First-principles data

| Crystal | Symmetry | Method | Remark | Result |
|---|---|---|---|---|
| monoclinic NaMgCuSe<sub>2</sub> (sodium magnesium copper selenide) | P2/c | DFT (PBEsol) | - | orientationally averaged electronic relative permittivity ε<sub>r</sub>,∞ 5.622; polarization-averaged long-wavelength refractive index 2.371 |
| cubic Cs<sub>2</sub>HfF<sub>6</sub> (cesium hafnium fluoride) | Fm-3m | DFT (PBEsol) | - | orientationally averaged electronic relative permittivity ε<sub>r</sub>,∞ 2.151; polarization-averaged long-wavelength refractive index 1.467; extraordinary minus ordinary refractive index 0.000; lowest zone-center optical phonon frequency (negative if imaginary) 14.83 cm^-1 |
| rhombohedral BeCd<sub>2</sub>ZnTe<sub>4</sub> (beryllium cadmium zinc telluride) | R3m | DFT (PBEsol) | doubtful | orientationally averaged electronic relative permittivity ε<sub>r</sub>,∞ 8.633; polarization-averaged long-wavelength refractive index 2.938 |
| tetragonal ScYSbAsO<sub>8</sub> | I-4m2 | HLE16 | - | orientationally averaged electronic relative permittivity ε<sub>r</sub>,∞ 3.669; polarization-averaged long-wavelength refractive index 1.916; extraordinary minus ordinary refractive index 0.133 |
| Ba2CaSnSe3S | Pm | DFT (PBEsol) | - | orientationally averaged electronic relative permittivity ε<sub>r</sub>,∞ 7.392; polarization-averaged long-wavelength refractive index 2.719 |
| SrCa2O3 | Immm | AK13 | - | orientationally averaged electronic relative permittivity ε<sub>r</sub>,∞ 3.333; polarization-averaged long-wavelength refractive index 1.825 |
| monoclinic Sr<sub>3</sub>STe<sub>2</sub> | C2/m | DFT (PBEsol) | - | orientationally averaged electronic relative permittivity ε<sub>r</sub>,∞ 5.894; polarization-averaged long-wavelength refractive index 2.428 |
| cubic Ba<sub>2</sub>AgAs (barium silver arsenide) | Fm-3m | DFT (PBEsol) | doubtful | orientationally averaged electronic relative permittivity ε<sub>r</sub>,∞ 31.19; polarization-averaged long-wavelength refractive index 5.585 |